According to PBE+D3(BJ), cesium rubidium cadmium bromide (CsRbCd$_{2}$Br$_{6}$) in Fm-3m, cubic has a conduction-band effective mass of 0.15 m_e.
According to r2SCAN+D3(BJ), Al$_{3}$P$_{2}$As in Pmn2$_{1}$, orthorhombic (remark: doubtful) has a conduction-band effective mass of 0.33 m_e.
At the rev-vdW-DF2 level, WSSe in Imm2, orthorhombic (remark: doubtful) shows a conduction-band effective mass of 0.50 m_e.
According to PBE, LaBiScAlO6 in I-4 has a conduction-band effective mass of 0.36 m_e.
According to r2SCAN, KNaTeO3 in P3 has a conduction-band effective mass of 1.38 m_e.
At the r2SCAN level, Ag$_{2}$ZnSiSO$_{3}$ in Pc, monoclinic shows a conduction-band effective mass of 0.27 m_e.
According to PBE, Zn$_{5}$Se$_{2}$Te$_{3}$ in R3m, rhombohedral has a conduction-band effective mass of 0.08 m_e.
At the PBE level, silver barium fluoride (AgBaF$_{3}$) in Pm-3m, cubic (remark: doubtful: the gap is so narrow that the bands may be inverted) shows a conduction-band effective mass of 0.43 m_e.
According to PBE+D3(BJ), a sheet of bismuthinite (Bi2S3) in Pnma (2 layers) has a conduction-band effective mass of 0.26 m_e.
According to PBE, AlNbO4 in Cmc21 has a conduction-band effective mass of 2.52 m_e.
According to PBE, CdHgMgZnSe$_{4}$ in Aem2, orthorhombic has a conduction-band effective mass of 0.07 m_e.
According to PBE, rubidium potassium scandium hydride (Rb$_{2}$KScH$_{6}$) in Fm-3m, cubic has a conduction-band effective mass of 0.82 m_e.
At the r2SCAN+rVV10 level, Sb2SeSI2 in Pmc21 shows a conduction-band effective mass of 0.33 m_e.
At the r2SCAN+D3(BJ)-ATM level, GaTeCl in Pnnm shows a conduction-band effective mass of 0.48 m_e.
According to AM05, calcium cadmium bismuth oxide (CaCdBi$_{4}$O$_{12}$) in Pm, monoclinic has a conduction-band effective mass of 0.62 m_e.
According to RPBE, MgGeO3 in C2/m has a conduction-band effective mass of 0.33 m_e.
According to PBEsol, GaB$_{2}$Al$_{3}$N$_{6}$ in P31m, trigonal has a conduction-band effective mass of 0.44 m_e.
At the LAK level, CaZrO3 in P3m1 (remark: doubtful) shows a conduction-band effective mass of 1.24 m_e.
According to r2SCAN, Sn$_{2}$SiGeO$_{8}$ in Pmmm, orthorhombic has a conduction-band effective mass of 0.25 m_e.
At the LDA level, In$_{3}$GaSe$_{3}$S in Cm, monoclinic shows a conduction-band effective mass of 0.09 m_e.
At the PBE level, scandium indium gallium oxide (Sc$_{2}$InGaO$_{6}$) in R3, rhombohedral shows a conduction-band effective mass of 0.39 m_e.
According to LDA, Sc$_{2}$Ge$_{2}$SeS$_{4}$ in P3m1, trigonal has a conduction-band effective mass of 0.33 m_e.
At the PBE level, YScGaAl$_{3}$N$_{6}$ in C2, monoclinic (remark: doubtful) shows a conduction-band effective mass of 0.47 m_e.
At the PBE level, Al5AsSbP3 in Pm shows a conduction-band effective mass of 0.29 m_e.